Relaxed structures from a DFT study of Si on Se's site in MgZn7Se8 (F-43m)

They can include metastable forms and reference structures, such as a clean host or a free molecule. Learned potentials proposed many of the starting structures, and made any amorphous part.

A periodic cell (Mg4Se31SiZn28, charge +4), relaxed in HSE06:
64
Lattice="0 11.4043 0 -11.4043 0 0 0 0 11.4043" pbc="T T T"
Zn -5.669 0.031 0.002
Zn -8.56 2.844 0.037
Zn -11.373 5.735 0.002
Mg -5.688 5.712 0.117
Zn -2.825 8.578 0.066
Zn -2.592 2.639 0.247
Zn -8.766 8.813 0.248
Se -9.956 1.447 1.439
Se -4.29 1.458 1.439
Se -7.155 4.248 1.446
Se -1.404 4.341 1.435
Se -9.945 7.114 1.44
Se -7.063 9.999 1.435
Se -1.409 9.996 1.422
Se -4.224 7.179 1.451
Zn -8.544 0.019 2.828
Zn -2.813 0.031 2.815
Zn -11.385 2.86 2.828
Zn -5.696 2.902 2.85
Zn -8.501 5.708 2.849
Zn -2.866 5.737 2.847
Zn -5.666 8.537 2.846
Zn -11.373 8.592 2.815
Se -1.4 1.441 4.248
Se -7.112 1.456 4.205
Se -9.947 4.291 4.205
Se -1.412 7.158 4.196
Se -9.962 10.004 4.249
Se -4.245 9.991 4.196
Se -4.227 4.284 4.28
Se -7.119 7.177 4.28
Zn -2.486 8.918 5.358
Zn -8.743 2.66 5.466
Zn -5.869 5.535 5.463
Zn -11.374 0.03 5.671
Mg -5.66 0.033 5.66
Zn -2.823 2.819 5.667
Mg -11.37 5.743 5.661
Zn -8.584 8.581 5.668
Se -9.966 1.436 7.132
Se -4.209 1.447 7.112
Se -1.39 4.235 7.068
Se -9.956 7.195 7.114
Se -7.169 10.014 7.068
Se -1.378 10.026 7.147
Se -7.138 4.264 7.196
Si -5.525 5.875 8.152
Zn -8.531 0.038 8.526
Zn -2.847 0.029 8.522
Zn -5.742 2.616 8.508
Zn -11.366 2.872 8.525
Zn -8.785 5.661 8.508
Zn -11.375 8.557 8.522
Zn -2.398 5.451 8.797
Zn -5.952 9.006 8.798
Se -4.403 4.417 9.71
Se -6.982 6.997 9.709
Se -1.453 1.497 9.892
Se -9.906 9.951 9.891
Se -7.146 1.411 10.014
Se -9.994 4.258 10.012
Se -1.385 7.2 10.001
Se -4.202 10.02 10.002
Mg -11.377 0.026 11.333

A periodic cell (Mg4Se31SiZn28, charge +3, net moment 1 μB), relaxed in HSE06:
64
Lattice="0 11.4043 0 -11.4043 0 0 0 0 11.4043" pbc="T T T"
Mg -0.017 0.023 0.012
Zn -2.866 2.784 0.036
Mg -5.74 5.708 0.046
Zn -8.617 8.534 0.044
Zn -11.314 5.522 0.073
Zn -2.776 8.478 0.091
Zn -6.041 0.292 0.311
Se -9.953 1.467 1.443
Se -1.48 4.272 1.414
Se -10.069 7.128 1.403
Se -4.252 7.158 1.441
Se -1.493 9.97 1.45
Se -4.274 1.382 1.48
Se -7.198 4.237 1.45
Se -7.128 9.913 1.457
Zn -8.571 0.007 2.832
Zn -5.732 2.849 2.837
Zn -0.008 2.86 2.822
Zn -8.627 5.692 2.802
Zn -2.869 5.727 2.845
Zn -0.064 8.563 2.848
Zn -5.633 8.548 2.888
Zn -2.883 11.325 2.936
Se -1.45 1.447 4.222
Se -7.172 1.454 4.225
Se -9.966 4.242 4.23
Se -4.267 4.265 4.243
Se -7.171 7.147 4.211
Se -9.985 9.972 4.201
Se -1.477 7.146 4.256
Se -4.216 9.857 4.373
Zn -6.053 5.383 5.358
Zn -11.29 0.126 5.548
Zn -8.627 8.534 5.638
Mg -5.703 0.014 5.664
Zn -2.87 2.811 5.674
Zn -8.565 2.85 5.669
Mg -0.012 5.689 5.677
Zn -2.624 8.632 5.762
Se -9.995 1.492 7.103
Se -4.266 1.451 7.133
Se -1.498 4.234 7.121
Se -9.959 7.154 7.112
Se -7.276 10.014 7.063
Se -1.213 10.136 7.07
Se -7.143 4.26 7.151
Si -3.133 7.796 8.181
Zn -2.754 0.072 8.4
Zn -8.643 0.049 8.518
Zn -5.709 2.804 8.532
Zn -0.071 2.819 8.538
Zn -8.631 5.686 8.502
Zn -11.22 8.69 8.478
Zn -2.94 5.357 8.632
Zn -6.258 8.813 8.79
Se -4.043 9.529 9.503
Se -1.397 7.232 9.808
Se -7.165 1.424 9.94
Se -10.008 4.239 9.918
Se -1.502 1.434 9.95
Se -7.27 7.08 9.991
Se -9.909 9.997 9.995
Se -4.356 4.143 10.051
Zn -8.59 2.86 11.389

A periodic cell (Mg4Se31SiZn28, charge +2), relaxed in HSE06:
64
Lattice="0 11.4043 0 -11.4043 0 0 0 0 11.4043" pbc="T T T"
Mg 0 0.016 0.015
Mg -5.728 5.697 0.048
Zn -2.742 8.48 0.02
Zn -2.809 2.729 0.078
Zn -8.61 8.528 0.054
Zn -6.019 0.283 0.306
Se -9.944 1.478 1.449
Se -1.446 4.297 1.385
Se -10.089 7.119 1.375
Se -4.222 7.169 1.413
Se -1.494 9.974 1.444
Se -4.262 1.355 1.513
Se -7.208 4.25 1.472
Se -7.106 9.908 1.465
Zn -8.548 0.015 2.831
Zn -11.394 2.898 2.819
Zn -5.717 2.858 2.838
Zn -8.656 5.709 2.807
Zn -2.831 5.75 2.834
Zn -0.058 8.564 2.839
Zn -5.583 8.553 2.895
Zn -2.866 11.299 2.977
Se -7.157 1.464 4.236
Se -1.434 1.478 4.214
Se -4.241 4.275 4.233
Se -7.159 7.154 4.201
Se -9.972 9.988 4.188
Se -9.979 4.275 4.268
Se -1.466 7.175 4.259
Se -4.166 9.821 4.412
Zn -6.018 5.403 5.353
Zn -11.256 0.173 5.546
Zn -8.634 8.532 5.63
Zn -2.84 2.828 5.7
Zn -8.537 2.89 5.677
Mg -0.086 5.683 5.732
Mg -5.683 11.391 5.651
Zn -2.616 8.559 5.93
Se -1.136 10.191 7.03
Se -4.252 1.428 7.126
Se -9.973 1.548 7.108
Se -9.966 7.16 7.109
Se -7.281 10.012 7.06
Se -7.097 4.282 7.161
Se -1.603 4.281 7.217
Si -3.225 7.622 8.089
Zn -2.731 0.006 8.375
Zn -8.652 0.059 8.506
Zn -5.713 2.749 8.537
Zn -0.107 2.849 8.534
Zn -8.635 5.691 8.495
Zn -11.232 8.734 8.478
Zn -3.341 5.358 8.597
Zn -6.246 8.798 8.78
Se -4.023 9.463 9.428
Se -1.361 7.28 9.761
Se -1.491 1.401 9.941
Se -10.012 4.249 9.913
Se -7.184 1.41 9.953
Se -7.266 7.074 9.997
Se -9.876 10.008 10.002
Se -4.41 3.994 10.163
Zn -0.016 5.631 11.324
Zn -8.595 2.884 11.392

A periodic cell (Mg4Se31SiZn28, charge +1, net moment 1 μB), relaxed in HSE06:
64
Lattice="0 11.4043 0 -11.4043 0 0 0 0 11.4043" pbc="T T T"
Zn -2.83 2.815 0.028
Zn -8.551 2.852 0.012
Mg -5.713 5.69 0.021
Zn -8.589 8.574 0.028
Zn -2.836 8.568 0.012
Se -4.279 1.402 1.412
Se -1.419 4.274 1.42
Se -10.001 7.125 1.411
Se -4.242 7.162 1.431
Se -7.13 9.985 1.42
Se -1.437 9.966 1.438
Se -9.939 1.464 1.464
Se -7.16 4.243 1.478
Zn -2.828 0.01 2.834
Zn -5.701 2.819 2.832
Zn -8.585 5.703 2.831
Zn -2.824 5.739 2.811
Zn -11.393 8.576 2.834
Zn -5.664 8.579 2.812
Zn -8.542 0.016 2.858
Zn -11.388 2.862 2.858
Se -1.427 7.169 4.202
Se -4.233 9.974 4.204
Se -1.417 1.44 4.266
Se -7.146 1.462 4.263
Se -9.941 4.257 4.263
Se -4.23 4.273 4.255
Se -7.131 7.174 4.255
Se -9.964 9.988 4.267
Zn -6.032 5.372 5.372
Zn -2.831 8.569 5.629
Zn -11.389 0.015 5.68
Zn -8.572 2.831 5.71
Zn -2.839 2.815 5.725
Mg -0.024 5.71 5.692
Zn -8.589 8.565 5.724
Mg -5.694 11.377 5.692
Se -9.978 1.425 7.133
Se -4.249 1.435 7.149
Se -9.968 7.155 7.149
Se -1.402 10.001 7.106
Se -7.137 4.268 7.174
Se -1.488 4.263 7.161
Se -7.141 9.914 7.163
Si -3.944 7.46 7.401
Zn -2.824 0.001 8.534
Zn -11.401 8.58 8.533
Zn -5.685 2.799 8.564
Zn -0.01 2.849 8.556
Zn -8.606 5.718 8.565
Zn -8.554 11.394 8.556
Zn -2.893 5.595 8.665
Zn -5.809 8.504 8.665
Se -1.452 1.453 9.944
Se -1.449 7.151 9.942
Se -9.951 9.952 9.944
Se -4.254 9.953 9.941
Se -7.138 1.417 9.977
Se -4.286 4.178 10.012
Se -9.988 4.264 9.978
Se -7.227 7.116 10.014
Mg -11.385 0.019 11.398
Zn -0.011 5.685 11.39
Zn -5.718 11.392 11.39

A periodic cell (Mg4Se31SiZn28, net moment 2 μB), relaxed in HSE06:
64
Lattice="0 11.4043 0 -11.4043 0 0 0 0 11.4043" pbc="T T T"
Zn -8.554 2.848 0.002
Zn -2.851 2.833 0.015
Mg -5.702 5.703 0.015
Zn -8.57 8.552 0.014
Zn -2.849 8.553 0
Se -4.28 1.425 1.423
Se -1.434 4.278 1.422
Se -9.978 7.123 1.423
Se -7.125 9.969 1.422
Se -1.437 9.963 1.423
Se -9.944 1.459 1.456
Se -7.157 4.246 1.46
Se -4.243 7.16 1.453
Zn -8.535 0.005 2.847
Zn -2.832 0.011 2.827
Zn -11.397 2.867 2.848
Zn -11.392 8.569 2.829
Zn -5.702 2.858 2.861
Zn -8.545 5.701 2.861
Zn -2.839 5.723 2.863
Zn -5.681 8.563 2.862
Se -1.428 7.184 4.211
Se -4.223 9.98 4.207
Se -1.417 1.443 4.264
Se -7.148 1.456 4.256
Se -9.948 4.256 4.257
Se -4.273 4.297 4.293
Se -7.104 7.129 4.294
Se -9.959 9.984 4.264
Zn -11.392 0.009 5.685
Zn -8.565 2.838 5.702
Zn -2.854 2.844 5.699
Mg -0.021 5.723 5.69
Zn -8.557 8.548 5.699
Zn -2.861 8.55 5.699
Mg -5.68 11.385 5.69
Zn -5.741 5.657 5.771
Se -9.979 1.425 7.126
Si -4.211 7.191 7.068
Se -1.398 10.005 7.107
Se -4.248 1.448 7.152
Se -7.158 4.244 7.165
Se -1.477 4.266 7.153
Se -9.955 7.155 7.151
Se -7.137 9.928 7.153
Zn -0.019 2.851 8.549
Zn -0.018 8.561 8.532
Zn -8.554 11.384 8.55
Zn -2.841 11.388 8.532
Zn -5.713 2.816 8.561
Zn -8.587 5.692 8.561
Zn -2.926 5.653 8.592
Zn -5.749 8.487 8.594
Se -1.465 1.455 9.943
Se -9.95 9.937 9.943
Se -7.136 1.403 9.983
Se -4.284 4.206 9.983
Se -9.998 4.267 9.983
Se -7.194 7.121 9.98
Se -1.451 7.126 9.951
Se -4.275 9.954 9.952
Mg -11.387 0.017 11.382
Zn -0.019 5.7 11.398
Zn -5.702 11.384 11.399

A periodic cell (Mg4Se31SiZn28, charge -2), relaxed in HSE06:
64
Lattice="0 11.4043 0 -11.4043 0 0 0 0 11.4043" pbc="T T T"
Mg -11.398 0.006 0.008
Zn -2.862 2.836 0.005
Zn -0.001 5.7 0.002
Zn -8.568 8.542 0.005
Zn -5.704 11.402 0.001
Se -4.282 1.423 1.424
Se -7.142 4.261 1.434
Se -1.422 4.264 1.426
Se -9.98 7.121 1.424
Se -4.251 7.153 1.447
Se -7.14 9.983 1.426
Se -9.944 1.46 1.454
Se -1.446 9.958 1.452
Zn -5.702 2.848 2.844
Zn -8.556 5.7 2.845
Zn -0.008 8.536 2.846
Zn -2.868 11.395 2.846
Zn -0.007 2.848 2.86
Zn -2.855 5.694 2.868
Zn -5.711 8.55 2.868
Zn -8.556 11.398 2.859
Se -7.156 1.447 4.248
Se -9.956 4.247 4.248
Se -4.28 4.244 4.247
Se -7.16 7.124 4.247
Se -1.444 7.166 4.222
Se -4.238 9.959 4.222
Se -1.422 1.415 4.266
Se -9.988 9.982 4.266
Zn -8.557 2.846 5.715
Zn -2.85 2.861 5.7
Mg -0.028 5.708 5.702
Zn -8.542 8.554 5.7
Mg -5.696 11.376 5.702
Zn -0.007 11.397 5.72
Zn -5.608 5.796 5.785
Zn -2.961 8.444 5.797
Se -9.977 1.424 7.127
Se -7.148 4.256 7.111
Si -4.286 7.115 7.147
Se -1.412 9.992 7.12
Se -4.25 1.45 7.157
Se -1.425 4.21 7.16
Se -9.954 7.155 7.157
Se -7.19 9.975 7.16
Zn -2.931 5.775 8.453
Zn -5.623 8.469 8.456
Zn -11.401 2.839 8.551
Zn -5.702 2.875 8.551
Zn -8.528 5.702 8.55
Zn -0.026 8.554 8.561
Zn -8.561 11.403 8.551
Zn -2.85 11.378 8.561
Se -7.132 1.43 9.978
Se -1.445 1.447 9.958
Se -4.221 4.216 9.963
Se -9.974 4.271 9.978
Se -1.402 7.118 10.004
Se -7.187 7.182 9.963
Se -9.957 9.959 9.958
Se -4.284 10.002 10.005
Mg -5.687 5.716 11.349
Zn -8.545 2.859 11.4
Zn -2.849 8.554 11.385

A periodic cell (Mg4Se31SiZn28, charge -1, net moment 1 μB), relaxed in HSE06:
64
Lattice="0 11.4043 0 -11.4043 0 0 0 0 11.4043" pbc="T T T"
Mg -11.397 0.012 0.004
Zn -2.854 2.839 0.012
Zn -8.541 2.869 0.018
Zn -8.57 8.551 0.016
Se -4.282 1.429 1.423
Se -1.424 4.275 1.429
Se -9.977 7.115 1.424
Se -4.246 7.158 1.449
Se -1.457 9.942 1.418
Se -7.132 9.977 1.437
Se -9.938 1.467 1.461
Se -7.132 4.275 1.453
Zn 0 8.552 2.823
Zn -2.847 11.398 2.821
Zn -8.542 0.008 2.863
Zn -11.397 2.865 2.86
Zn -5.689 2.87 2.857
Zn -8.526 5.721 2.87
Zn -2.839 5.72 2.863
Zn -5.686 8.558 2.87
Se -7.146 1.471 4.25
Se -9.935 4.261 4.249
Se -1.433 7.184 4.217
Se -4.222 9.973 4.218
Se -1.413 1.415 4.251
Se -4.26 4.282 4.293
Se -7.089 7.124 4.319
Se -9.977 9.981 4.258
Zn -8.557 2.849 5.714
Zn -2.831 2.824 5.697
Mg -0.014 5.72 5.69
Zn -8.557 8.563 5.707
Zn -11.394 11.403 5.702
Mg -5.69 11.389 5.692
Zn -5.675 5.667 5.82
Zn -2.894 8.515 5.758
Se -9.974 1.429 7.126
Se -1.396 4.184 7.129
Se -7.218 10.009 7.141
Se -1.397 10.007 7.12
Se -4.245 1.447 7.158
Se -7.155 4.245 7.17
Se -9.956 7.161 7.16
Si -4.229 7.199 7.15
Zn -2.95 5.629 8.374
Zn -5.745 8.48 8.404
Zn -8.581 0.01 8.574
Zn -11.394 2.826 8.568
Zn -5.697 2.83 8.58
Zn -8.565 5.715 8.579
Zn -0.037 8.545 8.56
Zn -2.857 11.371 8.56
Se -1.472 7.083 9.927
Se -7.137 1.419 10
Se -1.459 1.444 9.955
Se -4.234 4.214 9.961
Se -9.986 4.272 9.993
Se -7.19 7.182 9.961
Se -9.966 9.945 9.958
Se -4.312 9.959 9.953
Mg -5.689 5.722 11.357
Zn -0.033 5.714 11.384
Zn -2.864 8.54 11.356
Zn -5.696 11.378 11.401

A periodic cell (Mg4Se31SiZn28, charge +4), relaxed in DD-RSH-CAM:
64
Lattice="0 11.4043 0 -11.4043 0 0 0 0 11.4043" pbc="T T T"
Zn -5.663 0.027 0.004
Zn -8.562 2.842 0.037
Zn -11.377 5.74 0.003
Mg -5.688 5.713 0.117
Zn -2.825 8.579 0.066
Zn -2.602 2.648 0.233
Zn -8.756 8.802 0.234
Se -9.96 1.443 1.437
Se -4.287 1.458 1.434
Se -7.151 4.252 1.445
Se -1.408 4.343 1.427
Se -9.946 7.116 1.434
Se -4.228 7.175 1.448
Se -7.061 9.995 1.428
Se -1.405 9.998 1.417
Zn -8.54 0.017 2.827
Zn -2.815 0.028 2.816
Zn -11.386 2.864 2.826
Zn -5.688 2.903 2.848
Zn -8.501 5.716 2.848
Zn -2.864 5.733 2.844
Zn -5.67 8.539 2.844
Zn -11.375 8.589 2.816
Se -1.398 1.44 4.248
Se -7.108 1.461 4.208
Se -9.942 4.295 4.208
Se -1.418 7.154 4.202
Se -9.964 10.005 4.249
Se -4.25 9.985 4.201
Se -4.227 4.288 4.283
Se -7.115 7.176 4.284
Zn -2.505 8.898 5.378
Zn -8.727 2.676 5.48
Zn -5.842 5.561 5.477
Zn -11.375 0.029 5.673
Mg -5.659 0.034 5.655
Zn -2.821 2.819 5.665
Mg -11.368 5.745 5.656
Zn -8.584 8.583 5.665
Se -9.965 1.439 7.129
Se -4.211 1.443 7.109
Se -1.389 4.242 7.06
Se -9.959 7.192 7.11
Se -7.161 10.014 7.061
Se -7.13 4.273 7.201
Se -1.382 10.022 7.151
Si -5.531 5.87 8.179
Zn -8.532 0.036 8.521
Zn -2.845 0.028 8.524
Zn -5.745 2.607 8.511
Zn -11.368 2.872 8.521
Zn -8.795 5.659 8.512
Zn -11.376 8.558 8.524
Zn -2.408 5.462 8.783
Zn -5.941 8.996 8.784
Se -4.403 4.409 9.718
Se -6.991 6.998 9.717
Se -1.449 1.494 9.894
Se -9.909 9.954 9.894
Se -7.148 1.4 10.018
Se -10.003 4.255 10.018
Se -1.389 7.203 10.001
Se -4.2 10.016 10.001
Mg -11.377 0.026 11.332

A periodic cell (Mg4Se31SiZn28, charge +3, net moment 1 μB), relaxed in DD-RSH-CAM:
64
Lattice="0 11.4043 0 -11.4043 0 0 0 0 11.4043" pbc="T T T"
Mg -0.013 0.024 0.011
Zn -2.865 2.78 0.041
Mg -5.743 5.707 0.048
Zn -8.617 8.526 0.047
Zn -11.333 5.535 0.054
Zn -2.779 8.483 0.094
Zn -6.016 0.268 0.288
Se -9.955 1.462 1.435
Se -7.192 4.242 1.447
Se -1.48 4.275 1.41
Se -10.079 7.124 1.399
Se -4.258 7.151 1.433
Se -1.485 9.979 1.442
Se -4.271 1.372 1.481
Se -7.121 9.906 1.45
Zn -8.565 0.004 2.827
Zn -5.724 2.85 2.836
Zn -0.006 2.864 2.82
Zn -8.629 5.695 2.8
Zn -2.868 5.726 2.842
Zn -0.066 8.561 2.847
Zn -5.632 8.548 2.886
Zn -2.883 11.321 2.938
Se -7.163 1.448 4.228
Se -1.45 1.446 4.218
Se -9.969 4.249 4.238
Se -4.263 4.27 4.248
Se -7.169 7.15 4.21
Se -9.986 9.97 4.198
Se -1.473 7.138 4.263
Se -4.227 9.861 4.382
Zn -6.034 5.404 5.374
Zn -11.288 0.128 5.545
Zn -8.626 8.533 5.635
Mg -5.705 0.017 5.665
Zn -2.867 2.811 5.673
Zn -8.557 2.855 5.671
Mg -0.011 5.688 5.677
Zn -2.626 8.634 5.755
Se -4.271 1.446 7.127
Se -9.994 1.496 7.101
Se -1.496 4.244 7.114
Se -9.964 7.145 7.105
Se -7.269 10.017 7.053
Se -1.214 10.134 7.073
Se -7.134 4.266 7.155
Si -3.157 7.823 8.213
Zn -2.755 0.076 8.405
Zn -8.645 0.048 8.512
Zn -5.709 2.802 8.533
Zn -0.073 2.821 8.535
Zn -8.632 5.682 8.502
Zn -11.217 8.687 8.478
Zn -2.942 5.343 8.643
Zn -6.265 8.812 8.792
Se -4.056 9.556 9.529
Se -1.414 7.225 9.796
Se -7.161 1.412 9.934
Se -10.012 4.238 9.918
Se -1.494 1.429 9.959
Se -7.264 7.068 9.996
Se -9.911 9.999 10.003
Se -4.368 4.139 10.068
Zn -8.585 2.858 11.384

A periodic cell (Mg4Se31SiZn28, charge +2), relaxed in DD-RSH-CAM:
64
Lattice="0 11.4043 0 -11.4043 0 0 0 0 11.4043" pbc="T T T"
Mg -11.399 0.016 0.014
Zn -2.746 8.484 0.016
Zn -2.804 2.722 0.088
Mg -5.731 5.694 0.051
Zn -8.61 8.521 0.059
Zn -5.99 0.254 0.278
Se -9.946 1.472 1.442
Se -1.445 4.3 1.383
Se -10.102 7.113 1.37
Se -4.228 7.162 1.404
Se -1.488 9.98 1.433
Se -4.259 1.342 1.516
Se -7.203 4.255 1.473
Se -7.098 9.901 1.458
Zn -8.54 0.013 2.824
Zn -11.389 2.904 2.816
Zn -5.71 2.858 2.837
Zn -8.661 5.713 2.807
Zn -2.831 5.75 2.832
Zn -0.061 8.563 2.838
Zn -5.581 8.552 2.893
Zn -2.864 11.294 2.98
Se -7.147 1.459 4.241
Se -1.434 1.482 4.208
Se -4.236 4.278 4.237
Se -7.157 7.156 4.201
Se -9.971 9.988 4.182
Se -9.983 4.282 4.28
Se -1.464 7.169 4.267
Se -4.175 9.824 4.423
Zn -5.994 5.428 5.372
Zn -11.246 0.184 5.537
Zn -8.634 8.532 5.627
Zn -2.837 2.83 5.701
Zn -8.524 2.898 5.68
Mg -0.088 5.682 5.734
Mg -5.684 11.393 5.652
Zn -2.61 8.573 5.926
Se -7.275 10.015 7.05
Se -1.129 10.203 7.029
Se -4.257 1.426 7.119
Se -9.97 1.559 7.106
Se -9.971 7.15 7.102
Se -7.083 4.291 7.167
Se -1.606 4.297 7.217
Si -3.255 7.641 8.113
Zn -2.734 0.01 8.38
Zn -8.658 0.055 8.498
Zn -5.716 2.744 8.539
Zn -0.112 2.853 8.532
Zn -8.635 5.687 8.495
Zn -11.233 8.729 8.476
Zn -3.355 5.344 8.611
Zn -6.254 8.792 8.781
Se -4.035 9.488 9.444
Se -1.384 7.267 9.739
Se -7.184 1.394 9.949
Se -1.483 1.396 9.949
Se -10.014 4.245 9.914
Se -7.263 7.06 10.005
Se -9.881 10.006 10.01
Se -4.426 3.982 10.187
Zn -0.031 5.638 11.306
Zn -8.588 2.882 11.389

A periodic cell (Mg4Se31SiZn28, charge +1, net moment 1 μB), relaxed in DD-RSH-CAM:
64
Lattice="0 11.4043 0 -11.4043 0 0 0 0 11.4043" pbc="T T T"
Zn -2.83 2.81 0.028
Zn -8.551 2.852 0.01
Mg -5.715 5.688 0.026
Zn -8.594 8.574 0.029
Zn -2.837 8.567 0.01
Se -4.277 1.398 1.412
Se -1.423 4.272 1.419
Se -10.005 7.127 1.412
Se -4.247 7.157 1.426
Se -7.131 9.981 1.419
Se -1.432 9.972 1.429
Se -9.946 1.458 1.458
Se -7.156 4.247 1.481
Zn -2.825 0.012 2.832
Zn -5.694 2.814 2.833
Zn -8.589 5.71 2.832
Zn -2.825 5.739 2.812
Zn -11.391 8.579 2.832
Zn -5.664 8.579 2.812
Zn -8.536 0.019 2.857
Zn -11.385 2.867 2.857
Se -1.422 7.167 4.206
Se -4.235 9.98 4.207
Se -1.418 1.445 4.265
Se -7.136 1.456 4.277
Se -9.946 4.266 4.277
Se -4.228 4.273 4.255
Se -7.131 7.176 4.254
Se -9.959 9.985 4.265
Zn -6.033 5.372 5.372
Zn -2.809 8.591 5.612
Zn -11.376 0.028 5.672
Zn -8.571 2.832 5.716
Zn -2.84 2.819 5.725
Mg -0.029 5.712 5.697
Zn -8.584 8.564 5.726
Mg -5.691 11.373 5.697
Se -9.975 1.428 7.137
Se -4.255 1.431 7.143
Se -9.972 7.149 7.143
Se -1.385 10.019 7.098
Se -7.135 4.269 7.177
Se -1.485 4.268 7.161
Se -7.134 9.918 7.163
Si -3.95 7.455 7.391
Zn -2.826 0.002 8.527
Zn -0.013 2.847 8.549
Zn -11.401 8.578 8.527
Zn -8.556 11.391 8.549
Zn -5.69 2.794 8.561
Zn -8.61 5.713 8.562
Zn -2.886 5.569 8.687
Zn -5.834 8.512 8.687
Se -1.453 1.445 9.943
Se -1.446 7.147 9.943
Se -9.958 9.952 9.943
Se -4.258 9.957 9.943
Se -7.143 1.413 9.973
Se -4.298 4.174 10.023
Se -9.991 4.26 9.974
Se -7.231 7.104 10.024
Mg -11.384 0.02 11.392
Zn -0.01 5.686 11.389
Zn -5.717 11.394 11.389

A periodic cell (Mg4Se31SiZn28, net moment 2 μB), relaxed in DD-RSH-CAM:
64
Lattice="0 11.4043 0 -11.4043 0 0 0 0 11.4043" pbc="T T T"
Zn -8.554 2.849 0.002
Zn -2.849 2.831 0.017
Mg -5.703 5.702 0.018
Zn -8.572 8.553 0.016
Zn -2.849 8.553 0.001
Se -4.283 1.425 1.424
Se -1.435 4.278 1.424
Se -9.978 7.12 1.424
Se -4.249 7.153 1.447
Se -7.125 9.968 1.423
Se -1.43 9.971 1.415
Se -9.95 1.453 1.45
Se -7.152 4.251 1.455
Zn -8.534 0.007 2.846
Zn -2.829 0.013 2.824
Zn -11.395 2.868 2.846
Zn -11.389 8.572 2.826
Zn -5.702 2.859 2.861
Zn -8.544 5.701 2.862
Zn -2.84 5.722 2.861
Zn -5.681 8.562 2.86
Se -1.415 7.173 4.211
Se -4.233 9.993 4.208
Se -1.417 1.445 4.262
Se -7.142 1.45 4.262
Se -9.954 4.261 4.262
Se -4.273 4.298 4.294
Se -7.102 7.128 4.295
Se -9.956 9.985 4.263
Zn -11.389 0.013 5.682
Zn -8.568 2.835 5.699
Zn -2.853 2.843 5.699
Mg -0.017 5.723 5.689
Zn -8.558 8.548 5.7
Zn -2.838 8.572 5.678
Mg -5.681 11.389 5.689
Zn -5.755 5.644 5.768
Se -9.979 1.425 7.129
Se -4.254 1.443 7.147
Se -1.47 4.274 7.145
Se -9.961 7.149 7.146
Si -4.204 7.198 7.059
Se -7.129 9.935 7.144
Se -1.392 10.012 7.111
Se -7.168 4.235 7.171
Zn -0.021 2.853 8.548
Zn -0.016 8.56 8.534
Zn -8.553 11.382 8.549
Zn -2.842 11.39 8.533
Zn -5.713 2.813 8.563
Zn -2.922 5.639 8.604
Zn -8.589 5.691 8.562
Zn -5.763 8.492 8.606
Se -1.459 1.448 9.949
Se -1.453 7.125 9.949
Se -9.956 9.943 9.949
Se -7.139 1.402 9.984
Se -4.295 4.205 9.997
Se -9.999 4.265 9.984
Se -7.195 7.11 9.994
Se -4.275 9.953 9.951
Mg -11.385 0.018 11.38
Zn -0.02 5.701 11.397
Zn -5.702 11.384 11.399

A periodic cell (Mg4Se31SiZn28, charge -2), relaxed in DD-RSH-CAM:
64
Lattice="0 11.4043 0 -11.4043 0 0 0 0 11.4043" pbc="T T T"
Mg -11.397 0.007 0.008
Zn -5.709 0.001 0.004
Zn -2.858 2.834 0.007
Zn 0.001 5.695 0.004
Zn -8.569 8.546 0.007
Se -4.282 1.423 1.425
Se -9.949 1.455 1.449
Se -7.136 4.268 1.425
Se -1.423 4.263 1.43
Se -9.98 7.121 1.425
Se -4.257 7.148 1.442
Se -7.141 9.981 1.43
Se -1.44 9.964 1.442
Zn -5.707 2.846 2.842
Zn -8.558 5.695 2.842
Zn -0.007 8.54 2.845
Zn -2.864 11.396 2.844
Zn -0.005 2.848 2.86
Zn -2.857 5.696 2.87
Zn -5.709 8.548 2.87
Zn -8.557 11.399 2.859
Se -4.283 4.239 4.244
Se -7.164 7.12 4.243
Se -1.435 7.161 4.225
Se -4.243 9.969 4.225
Se -7.151 1.439 4.253
Se -1.423 1.418 4.267
Se -9.964 4.252 4.254
Se -9.985 9.981 4.267
Zn -8.559 2.844 5.71
Zn -2.851 2.864 5.702
Mg -0.026 5.709 5.702
Zn -8.539 8.553 5.702
Mg -5.695 11.378 5.702
Zn -0.005 11.399 5.715
Zn -5.616 5.788 5.776
Zn -2.953 8.451 5.791
Se -9.977 1.423 7.127
Se -7.152 4.251 7.109
Si -4.287 7.114 7.148
Se -1.41 9.995 7.118
Se -4.256 1.444 7.152
Se -1.413 4.213 7.154
Se -9.96 7.149 7.152
Se -7.186 9.987 7.154
Zn -5.7 2.878 8.549
Zn -8.526 5.704 8.549
Zn -2.921 5.767 8.461
Zn -5.631 8.479 8.464
Zn -8.562 0 8.554
Zn -11.399 2.838 8.555
Zn -0.028 8.552 8.559
Zn -2.852 11.377 8.559
Se -7.132 1.433 9.977
Se -1.44 1.439 9.963
Se -4.226 4.218 9.973
Se -9.97 4.272 9.977
Se -1.399 7.115 10.008
Se -7.185 7.177 9.974
Se -9.965 9.963 9.963
Se -4.288 10.006 10.009
Mg -5.685 5.718 11.348
Zn -8.544 2.859 11.402
Zn -2.851 8.552 11.384
